{"compound": "MgPSe3", "space_group": "R-3", "method": "r2SCAN+D3(BJ)", "formation energy [eV/atom]": -0.74}
{"compound": "Sc2LiCuO4", "space_group": "R-3m", "system": "2/2 superlattice", "method": "HSE06 hybrid DFT", "formation energy [eV/atom]": -2.80}
{"compound": "SrCuInSe3", "space_group": "P21/m", "method": "WC", "remark": "doubtful: it includes the strain energy of another functional's geometry", "formation energy [eV/atom]": -0.97}
{"compound": "V5NbC2N4", "space_group": "Amm2", "method": "GGA-PBEsol", "formation energy [eV/atom]": -0.81}
{"compound": "Ag2Ni3In", "space_group": "R-3m", "method": "DFT-LDA", "formation energy [eV/atom]": 0.09}
{"compound": "Sn2GeSi", "space_group": "P-6m2", "method": "PBEsol+D3(BJ)", "formation energy [eV/atom]": 0.07}
{"compound": "CaAlSi", "space_group": "P4/nmm", "method": "rSCAN", "remark": "doubtful: it includes the strain energy of another functional's geometry", "formation energy [eV/atom]": -0.36}
{"compound": "TaZnPtNi", "space_group": "I-4m2", "method": "GGA-PBEsol", "formation energy [eV/atom]": -0.36}
{"compound": "Ti3Ta6Mo2W", "space_group": "Immm", "method": "PET-OMAD-S (machine-learned potential)", "formation energy [eV/atom]": -0.05}
{"compound": "Mo5Pt", "space_group": "Cmmm", "method": "PET-OMat-S (machine-learned potential)", "formation energy [eV/atom]": 0.03}
{"compound": "BaSr2Bi2", "space_group": "P-3m1", "method": "PBEsol+D3", "remark": "doubtful: it relaxed to a cell whose proportions differ from the given one's by over 8%", "formation energy [eV/atom]": -1.01}
{"compound": "Ta4AlGe", "space_group": "I422", "method": "HSE06 hybrid DFT", "formation energy [eV/atom]": -0.37}